Task: estimate the HSE06 hybrid DFT result for V_As-S_As in gallium monoarsenide (net magnetization 1 μB (q = +1), 0 μB (q = 0)) (remark: one charge is never the lowest (negative U); one vibration describes it poorly; from an extrapolated curve; such values missed their lab check).
Answer: Huang Rhys factor (charge +1, from the geometry of charge 0) 53

Q: What does HSE06 hybrid DFT give for the point defect H_i in zinc monoselenide (net magnetization 0 μB (q = +1), 1 μB (q = 0)) (remark: a lower electronic state was found; one charge is never the lowest (negative U); one vibration describes it poorly; such values missed their lab check)?
A: The Huang Rhys factor (charge +1, from the geometry of charge 0) is 120, the effective phonon energy (charge +1, along the +1/0 configuration coordinate) is 23 meV and the effective phonon energy (charge 0, along the +1/0 configuration coordinate) is 24 meV.

Q: What does HSE06 hybrid DFT give for Hf on Si's site next to interstitial O in beta-Si3N4 (P63/m) (net spin 0 μB at charge 0 and 1 μB at charge -1) (remark: a lower electronic state was found; one charge is never the lowest (negative U); one vibration describes it poorly; such values missed their lab check)?
A: The Huang Rhys factor (charge 0, from the geometry of charge -1) is 62, the effective phonon energy (charge 0, along the 0/-1 configuration coordinate) is 41 meV, the Huang Rhys factor (charge -1, from the geometry of charge 0) is 57 and the effective phonon energy (charge -1, along the 0/-1 configuration coordinate) is 49 meV.

Task: estimate the HSE06 hybrid DFT result for the point defect Ta_Al in α-aluminum(III) oxide (No. 167) (net magnetization 3 μB (q = -1), 2 μB (q = -2)) (remark: one vibration describes it poorly; such values missed their lab check).
Answer: Huang Rhys factor (charge -1, from the geometry of charge -2) 49, effective phonon energy (charge -1, along the -1/-2 configuration coordinate) 45 meV, effective phonon energy (charge -2, along the -1/-2 configuration coordinate) 49 meV and emission width at 0 K (hole capture at charge -2) 0.59 eV

Q: What does r2SCAN meta-GGA give for the point defect V_Ti in tetragonal strontium titanium trioxide (net magnetization 0 μB (q = -2), 1 μB (q = -3), metastable geometry for q = -2) (remark: one charge is never the lowest (negative U); one vibration describes it poorly; depends on the cell's size; may include a distortion of the host itself; from an extrapolated curve; such values missed their lab check)?
A: The Huang Rhys factor (charge -2, from the geometry of charge -3) is 55 and the Huang Rhys factor (charge -3, from the geometry of charge -2) is 140.

Task: estimate the HSE06 hybrid DFT result for H_i-P_Si in α-quartz silicon(IV) oxide (net magnetization 0 μB (q = 0), 1 μB (q = -1)) (remark: one charge is never the lowest (negative U); one vibration describes it poorly; such values missed their lab check).
Answer: Huang Rhys factor (charge 0, from the geometry of charge -1) 83, effective phonon energy (charge 0, along the 0/-1 configuration coordinate) 25 meV, effective phonon energy (charge -1, along the 0/-1 configuration coordinate) 36 meV and emission width at 0 K (hole capture at charge -1) 0.66 eV

Task: estimate the HISS result for the point defect H_i in cuprite (red copper oxide) (net magnetization 0 μB (q = +1), 1 μB (q = 0), metastable geometry for q = 0) (remark: one vibration describes it poorly; such values missed their lab check).
Answer: Huang Rhys factor (charge +1, from the geometry of charge 0) 44, effective phonon energy (charge +1, along the +1/0 configuration coordinate) 16 meV, effective phonon energy (charge 0, along the +1/0 configuration coordinate) 12 meV and emission width at 0 K (hole capture at charge 0) 0.15 eV

Q: What does HISS give for the point defect Ge_La in A-type lanthanum sesquioxide (net magnetization 1 μB (q = 0), 0 μB (q = -1), metastable geometry for q = -1) (remark: one charge is never the lowest (negative U); one vibration describes it poorly; such values missed their lab check)?
A: The Huang Rhys factor (charge 0, from the geometry of charge -1) is 47, the effective phonon energy (charge 0, along the 0/-1 configuration coordinate) is 37 meV, the Huang Rhys factor (charge -1, from the geometry of charge 0) is 76 and the effective phonon energy (charge -1, along the 0/-1 configuration coordinate) is 23 meV.

Task: estimate the HISS result for the point defect Au_Zr in monoclinic zirconium(IV) oxide (net magnetization 1 μB (q = -2), 0 μB (q = -3), metastable geometry for q = -2) (remark: it has rearranged away from the named sites; one vibration describes it poorly; such values missed their lab check).
Answer: Huang Rhys factor (charge -2, from the geometry of charge -3) 110, effective phonon energy (charge -2, along the -2/-3 configuration coordinate) 16 meV, Huang Rhys factor (charge -3, from the geometry of charge -2) 89 and effective phonon energy (charge -3, along the -2/-3 configuration coordinate) 17 meV

Q: What does HISS give for a vacancy of Y in cubic Y2O3 (Ia-3) (on the Y site with 6 O neighbours at a mean 2.28 Å, net spin 0 μB at charge -1 and 1 μB at charge -2, in a metastable form at charge -2) (remark: one charge is never the lowest (negative U); a lower electronic state was found; one vibration describes it poorly; from an extrapolated curve; such values missed their lab check)?
A: The Huang Rhys factor (charge -2, from the geometry of charge -1) is 120.

Task: estimate the r2SCAN meta-GGA result for interstitial O in wurtzite AlN (P63mc) (net spin 1 μB at charge -1 and 0 μB at charge -2, in a metastable form at charge -2) (remark: one charge is never the lowest (negative U); one vibration describes it poorly; such values missed their lab check).
Answer: Huang Rhys factor (charge -1, from the geometry of charge -2) 31, effective phonon energy (charge -1, along the -1/-2 configuration coordinate) 41 meV, Huang Rhys factor (charge -2, from the geometry of charge -1) 36, effective phonon energy (charge -2, along the -1/-2 configuration coordinate) 44 meV and emission width at 0 K (hole capture at charge -2) 0.46 eV

Task: estimate the HSE06 hybrid DFT result for V_In-Mg_In in bixbyite diindium trioxide (No. 206) (In sites with 6 O ligands, mean bond length 2.18 Å, and 6 O ligands, mean bond length 2.19 Å, net spin moment 2 μB when the charge is 0 and 1 μB when it is -1) (remark: one vibration describes it poorly; such values missed their lab check).
Answer: Huang Rhys factor (charge 0, from the geometry of charge -1) 47, effective phonon energy (charge 0, along the 0/-1 configuration coordinate) 24 meV and effective phonon energy (charge -1, along the 0/-1 configuration coordinate) 29 meV

Q: What does DD-r²SCAN give for a vacancy of Hf in HfZrO4 (Pc) (net spin 0 μB at charge -2 and 1 μB at charge -3, in a metastable form at charge -3) (remark: a lower electronic state was found; one charge is never the lowest (negative U); one vibration describes it poorly; from an extrapolated curve; such values missed their lab check)?
A: The Huang Rhys factor (charge -3, from the geometry of charge -2) is 92.

Task: estimate the DD-r²SCAN result for the point defect P_S in zincblende zinc monosulfide (No. 216) (net magnetization 0 μB (q = +3), 1 μB (q = +2)) (remark: it has rearranged away from the named sites; one charge is never the lowest (negative U); one vibration describes it poorly; from an extrapolated curve; such values missed their lab check).
Answer: Huang Rhys factor (charge +3, from the geometry of charge +2) 36

Task: estimate the r2SCAN meta-GGA result for the point defect B_i in cubic boron nitride (No. 216) (net magnetization 0 μB (q = +3), 1 μB (q = +2)) (remark: one charge is never the lowest (negative U); one vibration describes it poorly; from an extrapolated curve; such values missed their lab check).
Answer: Huang Rhys factor (charge +2, from the geometry of charge +3) 32

Q: What does HISS give for Bi_Ge-As_Ge in germanium (net magnetization 1 μB (q = +1), 0 μB (q = 0)) (remark: one charge is never the lowest (negative U); it has rearranged away from the named sites; one vibration describes it poorly; from an extrapolated curve; such values missed their lab check)?
A: The Huang Rhys factor (charge 0, from the geometry of charge +1) is 43.